Simulation summary

compound, symmetry, method, remark, density [g/cm³]
Ba2CrO5, C2/m, r²SCAN, elastically unstable, 4.65
LaMgGa6, Pmm2, r²SCAN, elastically unstable, 6.03